Computed values

With r2SCAN ΔSCF on r2SCAN+rVV10 geometries, we obtain for a Mo atom (in ClMoO2; bonded to 2 O and Cl, and to As of the surface) of the adsorbed product of the step MoO2Cl2 → MoO2Cl* + Cl* on bare InAs(110) (coverage 0.64 per nm²) (remark: its lab check passed, but had no case like this; its calibration, in a metal, may not carry over; the product may have lower forms; less sure, as electrons probably drifted into a level that the hole pulls down; functionals disagree widely; less sure for a transition metal in a compound) a core-level Mo 3d5/2 binding energy (from the vacuum level of the adsorbate-free surface, calibrated to one measured line) of 235.63 eV.

Calculations on a surface Mo atom (bonded to 10 Mo, and to W and Cl of the adsorbate; 0.1 Å above the adsorbate-free surface's top heavy atom; one of 2 alike) beside reacted WOCl4 (split into Cl3OW (on Mo) and Cl (on Mo)) on bare Mo(110) (coverage 0.89 per nm²) with PBEsol ΔSCF on r2SCAN+rVV10 geometries (remark: its lab check passed, but had no case like this; other products may be lower) yield a core-level Mo 3d5/2 binding energy (from the Fermi level, calibrated to one measured line) of 227.63 eV and a core-level Mo 3d5/2 binding-energy shift (relative to the substrate's own line) of -0.27 eV.

Calculations on a Mo atom (in ClMoO2; bonded to 2 O and Cl, and to 3 Au of the surface) of the adsorbed product of the step MoO2Cl2 → MoO2Cl* + Cl* on clean Au(111) surface (coverage 0.86 × 10¹⁴ cm⁻²) with RPBE ΔSCF on r2SCAN+rVV10 geometries (remark: its lab check passed, but had no case like this; the real surface's full reconstruction is left out; its calibration, in a metal, may not carry over; the product may have lower forms; less sure for a transition metal in a compound) yield a core-level Mo 3d5/2 binding energy (from the Fermi level, calibrated to one measured line) of 229.75 eV.

With r2SCAN ΔSCF on r2SCAN+rVV10 geometries, we obtain for a Mo atom (in ClMoO2; bonded to 2 O and Cl, and to O and W of the surface) of the adsorbed product of the step MoO2Cl2 → MoO2Cl* + Cl* on half-monolayer (2×1) phase of O in triply coordinated sites on W(110) (coverage 0.88 × 10¹⁴ cm⁻²) (remark: its lab check passed, but had no case like this; its calibration, in a metal, may not carry over; the product may have lower forms; less sure for a transition metal in a compound) a core-level Mo 3d5/2 binding energy (from the Fermi level, calibrated to one measured line) of 229.48 eV.